First-principles data

Q: What does r²SCAN give for zinc tin phosphide (space group P4̄m2) (T/K = 600)?
A: The frequency below which heat is carried (50%) is 56 cm-1 and the frequency below which heat is carried (90%) is 103 cm-1.